{"compound": "ZrIrCuAl", "space_group": "#131", "method": "RPA@r2SCAN", "E − E(F4̄3m ordering) [meV per atom]": 69.16}
{"compound": "ordered Ta₀.₅Nb₀.₅W₀.₅Mo₀.₅", "space_group": "#215", "method": "HSE06", "remark": "doubtful: it includes the strain energy of another functional's geometry", "E − E(F4̄3m ordering) [meV per atom]": -3.509}
{"compound": "MgScRhPt", "space_group": "#129", "method": "HSE06", "remark": "doubtful: it includes the strain energy of another functional's geometry", "E − E(F4̄3m ordering) [meV per atom]": -8.698}
{"compound": "LiScPdGe", "space_group": "#93", "method": "mBEEF", "remark": "doubtful: it includes the strain energy of another functional's geometry", "E − E(F4̄3m ordering) [meV per atom]": 309.9}